Calculated properties

We ran r²SCAN ΔSCF on r²SCAN+rVV10 geometries on a surface O atom (bonded to H and 2 Sn; level with the adsorbate-free surface's top heavy atom) beside reacted acetylacetone (enol) (split into C5H7O2 (on Sn) and H (on O)) on bare SnO2 rutile (110) surface (areal coverage of 0.78 per square nanometer) (remark: its lab check passed, but had no case like this; other products may be lower) and found that its binding energy Eb of the oxygen 1s level with respect to the vacuum level of the surface without adsorbates (calibrated to one measured line) is 538.55 eV, its O 1s chemical shift referenced to the substrate's own O 1s line is 1.61 eV, its initial-state term of ΔEB(O 1s) relative to the substrate line is 0.65 eV and its relaxation contribution to the O 1s chemical shift with respect to the substrate peak is 0.96 eV. We ran LAK on r²SCAN geometries on a Zn atom (bonded to 4 O; 2.52 Å from the defect) at interstitial H (charge -1; as a hydroxyl; nearest metals Zn at 2.3 Å, Zn at 2.5 Å, In at 2.6 Å, In at 2.6 Å and In at 2.8 Å) in amorphous In-Zn-O with In:Zn = 1:2 (remark: such values missed their lab check; a learned potential made the glass; it may ionize in a larger cell; metals trap two of the electrons, and in HSE06 such forms are almost never as stable as charge +1; includes a lasting rearrangement of the glass) and found that its QCC C_Q for Zn-67 is -19.3 MHz. We ran r²SCAN+rVV10 on HfO2:La (6.25 cat%) in the monoclinic P21/c phase with compensating V_O on 1.56% of sites (polar-phase (111) in-plane lattice, ε∥ = +1%, this phase in its lowest-energy epitaxial orientation, single quasirandom Hf30La2O63 supercell) (remark: not checked against measurements) and found that its relative energy with respect to the ferroelectric Pca2_1 film is 32.4 meV per formula unit. We ran ωB97X-D3(BJ) on the reactant complex for gas-phase oxidative addition of SiHCl3 to NiCl2 to give NiH(SiCl3)Cl2 (triplet spin state) and found that its entropy minus the summed entropies of the isolated reactants, all at 1 bar and 298 K is -126.2 J/(mol K), its additional inter-reactant Ni–Cl bond distance is 2.42 Å, its MBO of the extra Ni–Cl bond between the two reactants is 0.38, its sum of Hirshfeld atomic charges Σq over the fragment from reactant 1 is -0.18 e and its excess of spin-up over spin-down electrons on the first reactant's atoms is 1.94. We ran RPBE//rev-vdW-DF2 on CH2CCH(CH2)O* → CH2CH(O)CCH* + H* on Rh(100) (remark: not checked against measurements) and found that its reaction energy at infinite separation of the adsorbed species is -0.30 eV. When a Ge dopant on a Zr site in zircon-type ZrSiO4 is calculated with HSE06 (remark: the carriers may be the host's own; a charge may not be stable), the upper limit of the stable charge-state range is 2 e. When the band of the Ga-O stretch of O bonded to Ga and Si (mixed with the Si-O stretch of O bonded to Ga and Si; one mode per cell) at the reacting site after the step O-H* + SiH3(NiPr2) → O-SiH3* + HNiPr2 on amorphous InGaZnO4 with a surface OH density of 6.9 nm⁻² (in-plane cell area of 1.2 nm²) is calculated with rev-vdW-DF2 (remark: one small patch, and a learned potential made the glass; the product may have lower forms), the mean internuclear distance r of the bonds taking part in the stretch is 1.806 Å. When the reaction Ti(CH3)2Cp2(g) + 5 Al(CH3)3(g) + 17/2 H2(g) → Al3Ti(s) + 2 AlCp(g) + 17 CH4(g) is calculated with r²SCAN+rVV10//rev-vdW-DF2 (remark: this method missed its lab check, putting depositions too far uphill), the reaction energy (electronic) is -9.91 eV, the reaction free energy at 200 °C with each gas at 1 bar is -10.06 eV, the reaction free energy at 300 °C with each gas at 1 bar is -10.35 eV and the reaction free energy at 400 °C with each gas at 1 bar is -10.59 eV. We ran B3LYP-D4/C-PCM on the first transition state in the aqueous oxidation of the Si-H bond of Si(OSiH3)(SiH3)2-H (a cluster model of silicon's native oxide) by H2O2 with F⁻ (3 further explicit waters, etchant at 1 mol/L, its parts already together, multistep oxidation; at this point: Si-O forms and 2 H transfers) and found that its Si–H(leaving group) distance is 1.484 Å, its imaginary frequency magnitude is 542 cm⁻¹, its forming Si–O bond distance is 2.156 Å and its entering group–reaction centre–leaving group angle is 76 degrees. We ran r2SCAN on an O atom (neighbours Ga at 1.82 Å (which has 4 O), Ga at 1.94 Å (5 O), Ga at 1.98 Å (6 O); 2.28 Å from the defect) at an O vacancy (charge +2; the missing O was bonded to 3 Ga; nearest metals Ga at 2.1 Å, Ga at 2.1 Å, Ga at 2.2 Å, Ga at 3.1 Å and Ga at 3.1 Å) in amorphous form of Ga2O3 (remark: such values missed their lab check; a learned potential made the glass) and found that its NQCC C_Q for ¹⁷O is 3.70 MHz and its electric field gradient asymmetry parameter is 0.58. When gaseous IrH(acac)(CH3) (acac: acetylacetonate) is calculated with ωB97X-D3(BJ), the μ is 3.38 D. When the band of the symmetric C-H stretch of CH3 bonded to C (one mode per cell) at the reacting site before the step Et* → CH2=CH2* + H* (earlier: Et is adsorbed alone) on pristine Ru(0001) (in-plane cell area of 1.0 nm²) is calculated with PBEsol (remark: not checked against measurements), the IIR per cell (E ⊥ surface) is 12 km/mol. When a surface Si atom (bonded to 3 Ge, and to N of the adsorbate; 0.4 Å below the adsorbate-free surface's top heavy atom) beside intact adsorbed HfCp(NMe2)3 on adsorbate-free (100) surface of Si0.5Ge0.5 with p(2×2)-ordered tilted dimers (areal coverage of 0.82 per square nanometer) is calculated with r²SCAN on r²SCAN+rVV10 geometries (remark: one random arrangement of the alloy; partly dissociated, with a bond stretched by over 18%; at best metastable, as a reacted form is lower), the Bader atomic charge q(Si) in the electronic ground state is 0.82 e and the q_Bader(Si) with the core hole (hole charge included) is 0.14 e. When the reaction WOCl4(g) + 3/2 chd(g) → W(s) + 4/3 C6H6(g) + CO(g) + 4 HCl(g) (chd: 1,3-cyclohexadiene) is calculated with ωB97M(2) with measured sublimation enthalpies (remark: the same calculation in ωB97M-V missed its lab check), the heat of reaction at 298 K (ΔH) is 1.82 eV. When near-interface O interstitial in SiO2/Si(111) (0.7 Å into the Si from interface 2, bonded to 2 Si at charge 0 and to 2 Si at charge -2, EF at the Si VBM, vs. O2 molecules) is calculated with HSE06 (remark: one site in one model; the defect moves or rebonds away from this site; not checked against measurements), the formation energy of the 0 charge state is -3.19 eV. When a free-standing 1.91 nm thick (111) film of TaN (Fm-3m) (15 atomic layers, both faces Ta-terminated, 300 K, current along [10-1]) is calculated with r2SCAN (remark: not checked against measurements), the ballistic conductance per unit width is 23.5 G₀/nm, the area-specific ballistic conductance G_bal/A is 0.957 ×10¹⁵ S/m², the bulk-normalized ballistic conductance per area is 0.581 and the (σ/τ)/(σ/τ)_bulk at equal constant τ is 0.395.